monoclinic Sr12Si3GeO4 [#6], uniaxial strain ∥ [001]: -1.5% | r2SCAN | lattice parameter a 7.164 angstrom | b lattice parameter 10.13 angstrom | c lattice constant 7.049 angstrom | density 4.130 g/cc | mean NN distance 2.676 angstrom | smallest first-neighbour distance of strontium 2.542 angstrom
orthorhombic CoAg3Ti3Al [#21] | PBEsol | lattice parameter a 5.595 angstrom | b lattice parameter 7.729 angstrom | c lattice constant 5.692 angstrom | density 7.462 g/cc | mean NN distance 2.697 angstrom